Calculated properties

| Formula | Space group | Case | Functional | S (900 K, doping 1e+18 cm⁻³) [μV/K] | S (900 K, doping 1e+19 cm⁻³) [μV/K] | S (900 K, doping 1e+20 cm⁻³) [μV/K] | S (900 K, doping 1e+21 cm⁻³) [μV/K] |
|---|---|---|---|---|---|---|---|
| As3BrO6Pb2 | P21/m, no. 11 | valence-band holes | HSE06 + SOC | 771 | 572 | 375 | 186 |